Simulation summary

Compound  Space group  System  Functional  Work function [eV]  experimental value
HfBeGa₂(212) surface  P4/mmm  -  DFT (PBEsol)  4.3  -
β-tin(001) surface  I4₁/amd  -  r2SCAN meta-GGA  4.2  Sn (β (white), I41/amd): work function 4.42 eV (photoelectric)
ReTcB₄(001) surface  Pmma  -  r2SCAN meta-GGA  4.5  -
ordered NbSe₀.₂₅S₀.₇₅(112̄0) surface  P6̄m2  -  DFT (PBEsol)  4.2  -
Fe5CoB2  Pmmm  (111) surface  r2SCAN meta-GGA  5.0  -
TaMo2  P-3m1  (11-20) surface  r2SCAN meta-GGA  4.6  -
Ca6Ta7N14  R-3  (0001) surface  r2SCAN meta-GGA  3.1  -
MgNbB₄(112) surface  Immm  -  r2SCAN meta-GGA  4.0  -
Ru₂Be₃Ge(001) surface  P4/mmm  -  DFT (PBEsol)  4.9  -
LiMgGa(101) surface  Pnma  -  r2SCAN meta-GGA  3.0  -
NH₄WO₃(112) surface  P4̄m2  -  r2SCAN meta-GGA  3.6  -
Sc₂Mo₂C₃(101) surface  C2/m  -  r2SCAN meta-GGA  3.8  -
Hf₃C₂N(130) surface  Immm  -  r2SCAN meta-GGA  3.0  -
Ca₃Rh₅In(101̄0) surface  P3̄m1  -  r2SCAN meta-GGA  3.5  -
LuMg₂S₃(101̄2) surface  P3̄m1  -  r2SCAN meta-GGA  2.2  -
Mo2Pt  Cmcm  (001) surface  r2SCAN meta-GGA  4.7  -